We ran ωB97M-V/SMD//B3LYP-D4 on the first transition state in the aqueous cleavage of the Si-N bond of Si(OH)-NH at a corner of the cage Si4(NH)6, whose other corners bear H (a cluster model of silicon nitride) by H3PO4 (3 further explicit waters, etchant at 1 mol/L, associative path; at this point: Si-O forms) and found that its Wiberg bond index of the Si–N bond to the leaving group is 0.52, its IAO-derived charge of the silicon center is 1.77 e, its IAO charge on the leaving N is -0.95 e and its WBI of the forming Si–O bond is 0.15.

We ran RPBE//r2SCAN+rVV10 on the etch step *Hf + *OH + HI(g) → *Hf-I + H2O(g) (HI turning OH into H2O) on hydroxylated (-111) surface of monoclinic HfO2, with 2.3 terminal OH, 2.3 bridging OH and 2.3 H2O per nm² (1.31 nm² surface cell) (remark: not checked against measurements) and found that its ΔEr from isolated reactants to desorbed products is -0.48 eV, its ΔE_rxn (separated reactants → adsorbed products, before desorption) is -0.85 eV and its energy to desorb the gaseous product is 0.36 eV.

When the ligand transfer O* + NbF5 → O-NbF4* + F*, which hands F to a top Cu atom (originally bonded to 1 O) on clean (111) surface of Cu2O (1.24 nm² surface cell) is calculated with transition-state theory on HSE06-D3(BJ)//r2SCAN+rVV10 (remark: not checked against measurements; a higher saddle may lie on the way; a ligand has nearly transferred in the adsorbed state; a lower path may exist; a spin crossing wasn't calculated; a surface atom is also pulled from its site; an electron probably moves on adsorption; its electronic state is in doubt; much of the barrier may be the way back from a partly reacted state; other bonds change too; the surface has already gained unpaired spins), the log10 k (k in s⁻¹) at 150 °C, starting from the adsorbed state is 10.9, the log10 k (k in s⁻¹) at 250 °C, starting from the adsorbed state is 11.5 and the log10 k (k in s⁻¹) at 350 °C, starting from the adsorbed state is 11.9.

When the gas-phase reaction Ag(NEtMe) → Ag + NEtMe is calculated with a collision-limit estimate on r2SCAN-D4//PBE0-D3(BJ) (remark: not checked against measurements), the log10 k∞ (s⁻¹), upper bound, 200 °C is 3.6, the log10 k∞ (s⁻¹), upper bound, 300 °C is 5.8 and the log10 k∞ (s⁻¹), upper bound, 400 °C is 7.3.

We ran ωB97M-V/SMD//B3LYP-D4 on the aqueous oxidation of the Si-Si bond of Si(SiH3)2(OH)-SiH3 (a cluster model of silicon) by HO2⁻ (6 further explicit waters, etchant at 1 mol/L, multistep oxidation) (remark: this method missed its lab check; the change with temperature is unreliable) and found that its activation free energy at 80 °C (largest rise from the reactants or any earlier minimum) is 34.1 kJ mol⁻¹ and its log10(k_Eyring/s⁻¹) per bond at 80 °C with 1 mol/L etchant is 7.8.

When near-interfacial V_O in Si0.75Ge0.25(001)/SiO2/HfO2 (Si0.75Ge0.25 pseudomorphic to Si) (0.7 Å into the amorphous SiO2 from interface 1, the upper (001) face of Si0.75Ge0.25 against SiO2, total charge 0, reaction: Si-Si + H2 → Si-H + H-Si) is calculated with r²SCAN (remark: one path at one site in one model; the reactants have a lower arrangement; not checked against measurements), the IS energy referenced to the separated reactants, neutral site and gas-phase H2 is 0.48 eV.

When gaseous 2-C4F6⁻ (doublet, anion of: hexafluoro-2-butyne) is calculated with ωB97X-D3(BJ), the zero-point energy is 0.996 eV.

We ran r²SCAN on an O atom (bonded to 3 Ga at 1.86 to 1.89 Å) in Ga2O3 in the amorphous state (pristine, quenched model 3) (remark: such values missed their lab check; a learned potential made the glass) and found that its ¹⁷O NMR quadrupolar coupling parameter C_Q is 5.40 MHz and its quadrupolar asymmetry parameter ηQ is 0.53.